Simulation summary

* Zr2Mo2CN3 [Imm2], +0.5% uniaxial strain along [010]: SevenNet-l3i5 (machine-learned potential) strain energy 0.315 meV/atom, uniaxial stress σ (positive in tension) 1.673 GPa